fcc Ar, at 4 GPa by DFT (LDA) → cell volume per atom 23.6 Å^3/atom
Sn$_{4}$NiAuPd$_{2}$ (#164) by DFT-PBEsol → cell volume per atom 19.6 Å^3/atom
Ba$_{5}$Se$_{2}$S$_{2}$Te (#71) by DFT-PBEsol → cell volume per atom 35.1 Å^3/atom
MgPb$_{3}$Se$_{4}$ (#139) by GFN1-xTB (tight binding) → cell volume per atom 25.0 Å^3/atom
C3H3BrN2O3 (P21/m), -1% biaxial strain in the (001) plane by r2SCAN+D3(BJ) → cell volume per atom 11.6 Å^3/atom
AlMn (#221), +1.5% uniaxial strain along [111] by WC → cell volume per atom 12.5 Å^3/atom
Al$_{3}$NiTi (#156) by EAM (force field) → cell volume per atom 17.3 Å^3/atom
Fe5Si (P-3m1), +1% biaxial strain in the (0001) plane by WC → cell volume per atom 10.9 Å^3/atom